crystal	symmetry	system	theory	remark	result
Sr3Bi2S4Te2	R-3m	-	PBEsol	doubtful: it includes the strain energy of another functional's geometry	formation energy per atom -1.31 eV per atom
SbGa3Se4S2	Cm	-	PBEsol	-	cell volume per atom 25.1 A^3/atom
NaZr2PTe2	R-3m	at the lattice parameters of NaZr2AsTe2	LDA	-	density of states within about 0.2 eV of the Fermi energy 0.292 states/eV per atom
ordered Cs1.5Rb0.5Te	P-4m2	at 0.5 GPa	LDA	-	minimum optical phonon frequency ω_min at the Γ point (imaginary modes negative) 35.25 cm⁻¹; ε_∞ (isotropic average) 3.842; isotropically averaged refractive index n(λ → ∞) 1.960; Δn (n_e − n_o) 0.001
AgSn2Te3	Immm	-	r²SCAN	-	minimum optical phonon frequency ω_min at the Γ point (imaginary modes negative) 39.18 cm⁻¹
ordered Nb0.5Ta1.5Si	Fmm2	-	r2SCAN+SOC	-	density of states within about 0.2 eV of the Fermi energy 0.461 states/eV per atom
Ba2OsBiO6	R-3	uniaxial strain ε = +1.5% along [1-100]	PBEsol	not the ground state	cell volume per atom 15.2 A^3/atom
Cu2InGaTe4	I-4	-	r²SCAN	without LO-TO splitting	ω_max(Γ) 194 cm⁻¹
AuZn5	P-62m	-0.5% biaxial strain in the (0001) plane	PBEsol	-	density of states within about 0.2 eV of the Fermi energy 0.184 states/eV per atom; strain energy E_s 0.536 meV atom⁻¹; average in-plane stress (tensile positive) -0.993 GPa
Ta5Bi	Cmmm	-	HSE06	-	formation energy per atom 0.07 eV per atom
Ca2PdCuN2	Pmmm	-	PBEsol+SOC	-	density of states within about 0.2 eV of the Fermi energy 0.387 states/eV per atom
Heusler YPd2Sn	-	at 2.5 GPa	r²SCAN	without LO-TO splitting	ω_max(Γ) 177 cm⁻¹
CsTlTaSI5	Imm2	-	MACE-MPA-0 (machine-learned potential)	doubtful: it relaxed to a cell whose proportions differ from the given one's by over 8%	formation energy per atom -0.93 eV per atom
MgCu2SiSe4	I-42m	-	PET-OMat-S (machine-learned potential)	-	compression modulus 61 GPa
Ta3NbNi2	Amm2	-	r²SCAN	-	cell volume per atom 15.4 A^3/atom
Ag2Au3Zn	P4/mmm	-	PBEsol	-	formation energy per atom -0.12 eV per atom